DFT results

We ran PBEsol on tetragonal Ta5Mo4 (No. 139) and found that its volume is 16.5 Å³ per atom. When orthorhombic Zr3MoV2Si3 (No. 38) is calculated with PET-OMat-S (machine-learned potential), the volume is 16.6 Å³ per atom. When monoclinic Co3NiAg2Sb8 (No. 8) is calculated with MACE-MPA-0 (machine-learned potential), the volume is 20.9 Å³ per atom. When tetragonal ScAsS (No. 129) is calculated with r2SCAN, the volume is 18.1 Å³ per atom. When hexagonal Sc4C2SbTe (No. 187) is calculated with PBEsol, the volume is 17.5 Å³ per atom. When ScSnGe2 (Cmcm) is calculated with PET-MAD-S 1.6 (machine-learned potential), the volume is 20.7 Å³ per atom. When orthorhombic CuGe2P3 (No. 44) is calculated with PBEsol, the volume is 19.0 Å³ per atom. When orthorhombic SrFeSn3 (No. 42) is calculated with SevenNet-0 (machine-learned potential), the volume is 25.6 Å³ per atom. When orthorhombic HgZn3STe3 (No. 38) is calculated with r²SCAN+rVV10, the volume is 27.4 Å³ per atom. When orthorhombic Ru2PtNiAl4 (No. 25) is calculated with PBEsol, the volume is 13.1 Å³ per atom. When orthorhombic Ti2NbCo4Ge4 (No. 71) is calculated with r2SCAN, the volume is 13.5 Å³ per atom. We ran PBEsol on tetragonal Sc3RhGa2 (No. 123) and found that its volume is 17.5 Å³ per atom. When ZnCdSe4 (P21/c) is calculated with MACE-MPA-0 (machine-learned potential), the volume is 23.8 Å³ per atom. When tetragonal NaHgPS4 (No. 82) is calculated with r2SCAN, the volume is 26.8 Å³ per atom. When tetragonal Li2YLuPt2Ge2 (No. 115) is calculated with PBEsol, the volume is 16.5 Å³ per atom. When monoclinic Hf4NO (No. 14) is calculated with r2SCAN, the volume is 15.3 Å³ per atom.